Computed values

Task: estimate the B3LYP-D4/C-PCM result for the intermediate in the aqueous oxidation of the Si-H bond of SiH(NH2)2-H (a cluster model of hydrogen-rich nitride or polysilazane) by peracetic acid (3 further explicit waters, etchant at 1 mol/L, multistep oxidation; at this point: adduct).
Answer: interatomic distance r(Si-H) for the bond to the departing group 1.486 Å, Si-O bond length (entering group) 1.818 Å and entering group–reaction centre–leaving group bond angle 83 degrees

Task: estimate the ωB97X-D3(BJ) result for the gas-phase transition state leading from Pt(CH<sub>2</sub>CHCH<sub>2</sub>)<sub>2</sub> and SiH<sub>4</sub> to the oxidative-addition product PtH(CH<sub>2</sub>CHCH<sub>2</sub>)<sub>2</sub>(SiH<sub>3</sub>) (singlet path).
Answer: breaking Si–H bond length 1.54 Å, Mayer bond order of the scissile silicon–hydrogen bond 0.78, interatomic distance R(Pt-Si) of the incipient bond 2.80 Å, Mayer bond index for the forming Pt-Si bond 0.25, interatomic distance R(Pt-H) of the incipient bond 1.89 Å and Mayer bond index for the forming Pt-H bond 0.18